At the r2SCAN level, La2ZnSi (Fm-3m) (on the lattice of La2AgSi) shows an electron-phonon coupling strength λ of 0.522 and an electronic MFP λe (T = 300 K) of 5.220 nm.

At the EAM (force field) level, Cu1 Pt2 W1 (P4/mmm) ((100)-plane biaxial strain: +0.75%) (remark: without LO-TO splitting) shows a highest Γ-point phonon frequency of 197 cm-1.

At the LAK level, Pb4 S3 Se2 Sn1 (I4mm) (remark: doubtful: it includes the strain energy of another functional's geometry) shows an enthalpy of formation of -0.64 eV per atom.

At the SOGGA level, Mo1 Nb1 V2 (C2) shows a density of states within about 0.4 eV of the Fermi energy of 1.183 states/eV per atom and a mixing energy relative to V₃Mo and Nb₃Mo in the Immm structure of 44.77 meV atom⁻¹.

According to r2SCAN, ordered Ba₀.₅Ca₀.₅ (Cmmm) has a cell volume per atom of 52.9 Å3/atom.

At the PBEsol level, In1 Rb1 S4 Y2 (P-6m2) (+2% biaxial strain in (11-20), no Poisson relaxation) shows an εs of 19.5.

According to AM05, Al1 Cu2 In1 S4 (I-42m) has a theoretical direct gap Eg,dir of 0.606 eV.

At the HSE06 level, Cu2 Rb1 S4 V1 (Ama2) (remark: doubtful: a label or description may not fit the structure that was computed) shows a longest Rb–X distance (X = first-shell neighbor) of 4.308 angstrom.

At the PET-MAD-S 1.6 (machine-learned potential) level, Ag2 O4 Si1 Zn1 (Pc) ((001)-plane biaxial strain: -3%) shows a strain energy of 6.472 meV atom⁻¹ and a mean in-plane stress σ∥ (positive = tensile) of -2.591 GPa.

According to AFQMC, AgAlS2 (P-4m2) has a cohesive energy of the solid of 4.018 eV per atom.

At the LAK level, C1 S2 Sc4 Se1 (P2/m) (remark: doubtful: it includes the strain energy of another functional's geometry) shows an enthalpy of formation of -1.65 eV per atom.

According to PBEsol, Bi2 Ca2 O2 Sr3 (P-4m2) has a lowest Γ-point phonon frequency excluding acoustic modes (imaginary reported as negative) of -48.64 cm-1.

According to r2SCAN, AgGaSTe (Cc) has an enthalpy of formation of -0.47 eV per atom.

According to HSE06, RbMgBi (P4/nmm) has a cell volume per atom of 36.1 Å3/atom.

At the MS-PBEl level, Hg5Cu (P4/mmm) shows a density of states within about 0.2 eV of the Fermi energy of 0.328 states/eV per atom.

According to HSE06, Co3 Cr1 (Pm-3m) has a net spin moment of 1.37 μB per atom.